[r2SCAN] cubic Y2O3 (space group Ia-3), Hf on Y's site next to interstitial O, charge +1, C1 symmetry: d(O–O) at the defect = 1.480 angstrom, net spin magnetic moment = 0 μB
[r2SCAN+rVV10] bare GaN(10-10), O atom (bonded to O, and to N of the surface) of intact adsorbed O3, coverage 1.01 per nm² (remark: at best metastable, as a reacted form is lower): internuclear distance of the oxygen-oxygen bond = 1.49 angstrom, r(O_ads–N_surf) = 1.44 angstrom, height z (z = 0 at the top heavy atom of the adsorbate-free surface) = 1.3 angstrom